HfZrO4 in Pc, Si on Hf's site, polar orthorhombic phase, Hf and Zr in alternate (001) planes, charge +1, spin 1/2, about C1 symmetry, nucleus: O with 1 Hf at 2.04 Å, 1 Zr at 2.14 Å and 1 O at 2.31 Å, with the most spin / r2SCAN on HSE06 geometries / ¹⁷O quadrupolar coupling constant CQ: -10.9 MHz / net unpaired spin inside the atomic Voronoi polyhedron: 0.669 electrons
the gas-phase dissociation InMe(tBu) → InMe + tBu / r2SCAN-D4//ωB97X-D3(BJ) (remark: not checked against measurements) / energy required to break the bond at T = 0 K: 0.60 eV
hydrogen interstitial defect in amorphous In-Ga-Zn oxide of metal composition In:Ga:Zn = 2:1:1, charge +1, as a hydroxyl whose O is bonded to In at 2.08 Å, In at 2.09 Å, with the next O 1.72 Å from H / r2SCAN (remark: a learned potential made the glass; this method's wavenumbers just missed their lab check) / harmonic vibrational frequency of the O-H stretch: 3074 cm-1 / d(O–H): 0.997 Å / Bader atomic charge of H: 0.64 e
In-Ga-Zn oxide (amorphous, 2:2:1 metal atomic ratio), O atom (bonded to 1 In and 2 Ga; 2.81 Å from the defect) at interstitial H (charge -1; as H on metal; nearest metals In at 1.9 Å, In at 2.0 Å, Ga at 2.6 Å, Ga at 3.1 Å and In at 3.1 Å) / LAK on r2SCAN geometries (remark: such values missed their lab check; a learned potential made the glass; usually not the lowest form at this charge; the sign means little, as η is near 1) / oxygen-17 quadrupolar coupling C_Q: -4.40 MHz
planar-constrained hexagonal h-Zn0.67Mg0.33O doped with Y on 4.17% of cation sites and charge-balanced by 2.08% cation vacancies, stress-free, one quasi-random Zn29Mg16Y2O48 cell / r2SCAN (remark: not checked against measurements) / a lattice parameter: 3.471 Å / c: 4.372 Å
the gas-phase ion-pair formation e⁻ + SiH3(NiPr2) → SiH3⁻ + NiPr2⁺ (rearranged) + e⁻ / B2GP-PLYP-D3(BJ)//ωB97X-D3(BJ) (remark: not checked against measurements) / reaction threshold energy from thermochemistry at 0 K: 7.54 eV
monoclinic (P21/c) ZrO2 with Si on 6.25% of the cation sites, with the dopants filling adjacent cation planes in turn, normal to the polar phase's c axis, stress-free, Zr30Si2O64 cell / LDA (remark: not checked against measurements) / mean high-frequency relative permittivity: 5.14
amorphous In-Zn oxide (In:Zn = 1:5), Zn atom (bonded to 4 O at 1.88 to 2.12 Å), defect-free, quenched sample 1 / HSE06 on r2SCAN geometries (remark: such values missed their lab check; a learned potential made the glass) / electric quadrupole interaction constant C_Q(⁶⁷Zn): 30.7 MHz
MIM structure with a monoclinic ZrO2(010) dielectric, TiN(001) electrodes and 5.5 × 10¹⁴ cm⁻² of excess O, Zr atom (bonded to 8 O at 2.08 to 2.51 Å; 2.1 Å from the defect's centre; 3.1 Å into the monoclinic ZrO2(010) from the electrode's outer plane) at an O vacancy (2.0 Å into the monoclinic ZrO2(010) from the electrode's outer plane) in a stack / r2SCAN (remark: one small model of the interface; includes a wider rearrangement of the stack; atoms move off their sites; the defect has rebonded away from its first site) / Bader charge on Zr in the ground state: 2.69 e / number of screening electrons drawn onto the core-hole atom in states within roughly 1 eV of the Fermi energy: 0.59
bixbyite indium oxide, fluorine interstitial, charge 0, spin 1/2, about C1 symmetry, nucleus: In with 6 O at 2.11 to 2.24 Å, 4.64 Å from the atom with the most spin / DD-PBE0 on HSE06 geometries / ¹¹⁵In nuclear quadrupole coupling constant: 113 MHz / net unpaired spin inside the atomic Voronoi polyhedron: 0.000 electrons
hydroxylated tetragonal SrTiO3(001), SrO-ended, with 3.3 OH that bridge two Sr and 3.3 lattice OH per nm², surface O atom (bonded to H and 2 Sr; accepting an H bond from O; level with the surface's top heavy atom; one of 4 alike) / PBEsol ΔSCF on r2SCAN+rVV10 geometries (remark: its lab check passed, but had no case like this; the real surface's full reconstruction is left out; the surface is metastable, as it has a lower form) / O 1s XPS binding energy on the vacuum scale with single-line experimental calibration: 534.60 eV / EB(O 1s) − EB(substrate O 1s): 1.89 eV
pristine (-111) facet of m-ZrO2, C atom (in C6H18HfN3; bonded to 3 H and N; one of 6 alike) of the adsorbed product of the step Hf(NMe2)4 → Hf(NMe2)3* + NMe2*, coverage 0.75 per nm² / r2SCAN on r2SCAN+rVV10 geometries (remark: the product may have lower forms) / Bader charge on C in the ground state: 0.38 e / Bader charge of C with the core hole (hole charge included): -0.74 e / increase in the adsorbate's Bader electron population with the core hole (an overestimate of the charge transfer): 0.21 / difference between the highest and lowest initial-state C 1s shifts of like atoms: 0.57 eV
AlF2 adsorbed on Al-terminated RuAl(100) / rev-vdW-DF2 / minimum Al(ads)-Al(surf) bond distance: 2.94 Å / minimum adsorbate–surface F–Al distance: 1.86 Å / intramolecular Al–F bond length of the adsorbed species: 1.90 Å
electron-impact ion-pair formation from gas-phase WOCl4 giving WOCl3⁺ and Cl⁻ / r2SCAN-D4//ωB97X-D3(BJ) (remark: not checked against measurements) / reaction threshold energy from thermochemistry at 0 K: 7.39 eV
Si (silicon), vacancy paired with a substitutional carbon dopant, charge -1, spin 1/2, about Cs symmetry, nucleus: Si with 4 Si at 2.36 Å, 3.8 Å from the atom with the most spin / r2SCAN on HSE06 geometries (remark: the isotropic part lacks core polarization) / isotropic hyperfine interaction with the ²⁹Si nucleus: -28.8 MHz / anisotropic HF interaction constant b for ²⁹Si (defined by A∥ = a + 2b): -4.74 MHz
a single Rh adatom at a B step (with a triangular microfacet), with Ge in every second site of its edge, of Rh(111) / transition-state theory on RPBE with PBEsol's prefactor (remark: the same calculation in r2SCAN+rVV10 missed its lab check on barriers; the adatom is metastable, as it's lower once it enters or rearranges the surface; the added element's arrangement is assumed; the prefactor is assumed, and may be tenfold off) / interlayer mass-transport rate per path, exchange mechanism, downward, at 25 °C: 8e+10 s⁻¹
gaseous AlH2(MeCp), 10 Pa in 100 Pa of N2 / unimolecular rate theory on CCSD(T)//PBE0-D3(BJ) (remark: the same calculation in ωB97M-V missed its lab check on main-group rates) / log k upper limit (base 10, k in s⁻¹) for total one-step unimolecular decomposition at 100 °C: -13.7 / log k upper limit (base 10, k in s⁻¹) for total one-step unimolecular decomposition at 200 °C: -8.1 / log k upper limit (base 10, k in s⁻¹) for total one-step unimolecular decomposition at 300 °C: -4.4 / log k upper limit (base 10, k in s⁻¹) for total one-step unimolecular decomposition at 400 °C: -1.7 / temperature giving an upper bound of 0.01 s⁻¹ on the total first-order rate constant for one-step unimolecular decomposition: 390 °C
SiI2 adsorbed on silicon-terminated C54-TiSi2(111) after deposition of 17.6 at./nm² of silicon, 1.36 nm² cell / rev-vdW-DF2 (remark: the surface itself rearranges; the layer rearranges into a lower form than its reference; the layer has a lower arrangement that the search missed; the search may have missed a lower arrangement of the layer) / minimum Si(ads)-Si(surf) bond distance: 2.39 Å / intramolecular I–Si bond length of the adsorbed species: 2.50 Å
the reaction Al(acac)* → Al* + acac* on Ru(10-11), acac: acetylacetonate / rev-vdW-DF2 (remark: this method missed its lab check; the barrier may be too low, as DFT didn't follow the whole path) / ETS − EIS, with the adsorbed reactant as initial state: 1.35 eV
amorphous InGaZnO4 of low density (5.53 g/cm³), O atom (bonded to 1 In, 1 Ga and 1 Zn; 3.94 Å from the defect) at interstitial H (charge -1; as a hydroxyl; nearest metals Ga at 2.3 Å, Zn at 2.6 Å, In at 2.8 Å, In at 2.8 Å and Zn at 2.9 Å) / LAK on r2SCAN geometries (remark: such values missed their lab check; a learned potential made the glass; it may ionize in a larger cell; metals trap two of the electrons, and in HSE06 such forms are almost never as stable as charge +1; includes a lasting rearrangement of the glass) / oxygen-17 quadrupolar coupling C_Q: 3.54 MHz
aqueous species Cu(NH3)(H2O)2⁺, distorted T-shaped, singlet / B3LYP-D4/C-PCM with no outer waters / d(Cu–NH3): 1.941 Å / shortest Cu–O(aqua) bond length: 1.978 Å / longest Cu–O(aqua) distance: 2.330 Å
amorphous In-Ga-Zn oxide (In:Ga:Zn = 1:3:2), Ga atom (neighbours O at 1.80, 1.83 and 1.89 Å; nearest metal Ga at 3.17 Å; 1.89 Å from the defect) with the most spin in its sphere at an O vacancy (charge +1; the missing O was bonded to 2 Ga and 1 Zn; nearest metals Ga at 1.9 Å, Zn at 2.0 Å, Ga at 2.2 Å, Ga at 3.7 Å and Zn at 3.9 Å) / LAK on r2SCAN geometries (remark: not checked against measurements; a learned potential made the glass; the isotropic part lacks core polarization; this form is never the stable one in HSE06) / ⁶⁹Ga isotropic hyperfine coupling constant: 829 MHz / smallest-magnitude principal component of the ⁶⁹Ga HFC tensor: 777 MHz / intermediate-magnitude principal component of the gallium-69 hyperfine interaction: 777 MHz / principal ⁶⁹Ga hyperfine coupling constant of largest magnitude: 932 MHz
an O vacancy in amorphous In-Ga oxide (In:Ga = 3:1), 180-atom sample no. 2 / HSE06 (remark: a learned potential made the glass; not checked against measurements; the RPA puts such levels lower in energy) / Ec − E(+2/0), lowest-energy site for each charge state: -0.56 eV
gas-phase dissociative electron attachment e⁻ + Mo(NtBu)2(NH2)2 → Mo(NtBu)2(NH2)⁻ + NH2 / B2GP-PLYP-D3(BJ)//ωB97X-D3(BJ) (remark: not checked against measurements) / reaction threshold energy from thermochemistry at 0 K: 2.71 eV
amorphous In-Zn oxide (In:Zn = 1:2), Zn atom (neighbours O at 1.94, 1.98, 2.00 and 2.05 Å; H at 1.77 Å; nearest metal Zn at 2.71 Å; 1.77 Å from the defect) at interstitial H (charge 0; as H on metal; nearest metals Zn at 1.8 Å, Zn at 1.8 Å, Zn at 1.9 Å, Zn at 2.8 Å and In at 3.2 Å) / HSE06 on r2SCAN geometries (remark: a learned potential made the glass; this form is never the stable one in HSE06) / local s spin magnetization inside the PAW sphere: -0.007 electrons / α minus β p-electron population in the atom's PAW sphere: -0.001 electrons / l = 2 spin population in the atom's PAW augmentation sphere: 0.058 electrons
clean ruthenium (0001) versus OH-terminated amorphous HfO2 (6.7 OH/nm²), initial uptake of HfCl4 after the inhibitor 3-hexyne (100 Pa; a full layer wherever it stays), precursor at 10 Pa / transition-state theory on rev-vdW-DF2//r2SCAN+rVV10 (no better than guessing on published processes) (remark: this method missed its lab check on sticking probabilities; first steps on ideal surfaces, not a film's selectivity; one patch of a glass that a learned potential made; the limits are for a further step that takes 1 s or no time; this approach missed its lab check on selectivity; uptake on HfO2 may be too high; uptake on Ru(0001) is rough) / log10 uptake-rate ratio, Ru(0001) over HfO2, at 150 °C (lower bound): -23.7 / log10 uptake-rate ratio, Ru(0001) over HfO2, at 250 °C (lower bound): -22.5 / log10 uptake-rate ratio, Ru(0001) over HfO2, at 350 °C (lower bound): -21.6 / upper estimate of log10 of the uptake rate on Ru(0001) relative to HfO2 at 150 °C: -15.6 / upper estimate of log10 of the uptake rate on Ru(0001) relative to HfO2 at 250 °C: -13.5 / upper estimate of log10 of the uptake rate on Ru(0001) relative to HfO2 at 350 °C: -12.0
amorphous In-Ga-Zn oxide (In:Ga:Zn = 1:2:1), Ga atom (bonded to 4 O; 3.93 Å from the defect) at interstitial H (charge -1; as H on metal; nearest metals Zn at 1.7 Å, In at 2.0 Å, In at 2.6 Å, Zn at 3.0 Å and Ga at 3.1 Å) / r2SCAN (remark: not checked against measurements; a learned potential made the glass; usually not the lowest form at this charge; without the cell's charged background, about 0.2 eV higher per unit of positive charge; with the core hole its sign may differ) / Ga 1s binding energy shift without final-state effects, relative to the Ga average in the defect-free film: -0.41 eV / initial-state Ga 1s core-level binding energy shift relative to the same atom in the defect-free structure: -0.15 eV
gas-phase reaction PMe2 → PMe + Me / a collision-limit estimate on ωB97M-V//PBE0-D3(BJ) (remark: not checked against measurements) / upper-bound log10 k(p→∞) at 200 °C, with k in s⁻¹: -14.5 / upper-bound log10 k(p→∞) at 300 °C, with k in s⁻¹: -8.9 / upper-bound log10 k(p→∞) at 400 °C, with k in s⁻¹: -5.0
conversion of adsorbed MoO2Cl2 and adsorbed hydrogen into adsorbed MoO2Cl and adsorbed HCl on Mo(321) / harmonic transition-state theory on RPBE//rev-vdW-DF2 (remark: probably too high; only an estimate, as no saddle converged) / log₁₀(k1/s⁻¹), forward step, per site with θ = 1 for each adsorbed reactant, T = 200 °C: -11.8 / log₁₀(k1/s⁻¹), forward step, per site with θ = 1 for each adsorbed reactant, T = 300 °C: -7.0 / log₁₀(k1/s⁻¹), forward step, per site with θ = 1 for each adsorbed reactant, T = 400 °C: -3.7 / log10 of the reverse rate constant in s⁻¹ at 300 °C, per site at unit coverages: 9.8
GaN (gallium nitride), hydrogen interstitial paired with nitrogen-site arsenic, charge -1, Cs symmetry, local vibrational mode: the 3rd highest of 3 / r2SCAN / vibrational frequency in the harmonic approximation: 1212 cm-1 / harmonic wavenumber with deuterium substituted for the hydrogen atom of the defect: 897 cm-1
Ru2B3 in P63/mmc, r2SCAN structure / r2SCAN + spin-orbit coupling / ρ₀λ product along a (constant mean free path approximation): 13.1 ×10⁻¹⁶ Ω m² / (ρ₀λ)_c, constant mean free path: 19.7 ×10⁻¹⁶ Ω m² / product of bulk resistivity and electron mean free path ρ0λ (constant λ, conductivity averaged over directions): 14.8 ×10⁻¹⁶ Ω m²
gas-phase dissociative electron attachment e⁻ + SiCl2(OEt) → SiCl(OEt)⁻ + Cl / CCSD(T)//ωB97X-D3(BJ) (remark: not checked against measurements) / reaction threshold energy from thermochemistry at 0 K: 2.22 eV